We ran r2SCAN meta-GGA on NiIr8 (space group I4/mmm) and found that its interband contribution to ε2 at 0.5 eV is 295, its interband contribution to ε2 at 0.75 eV is 135, its interband contribution to ε2 at 1 eV is 70, its interband contribution to ε2 at 1.25 eV is 52, its interband contribution to ε2 at 1.5 eV is 45 and its interband contribution to ε2 at 2 eV is 37.

When ZrNbSb (space group Pnma) is calculated with r2SCAN meta-GGA, the interband contribution to ε2 at 3 eV is 15 and the interband contribution to ε2 at 5 eV is 7.8.

We ran r2SCAN meta-GGA on Sr2Pt6GeAs (space group C2/m) and found that its L* is 78, its a* is 0.00, its b* value is 1 and its chroma (C*ab) is 1.

When Na2HPO3 (space group P21/c) is calculated with r2SCAN meta-GGA, the elastic tensor component C44 is 26.0 GPa, the elastic tensor component C55 is 26.2 GPa, the elastic tensor component C66 is 18.9 GPa, the elastic tensor component C15 is 0.5 GPa, the elastic tensor component C25 is -1.2 GPa and the elastic tensor component C35 is -2.0 GPa.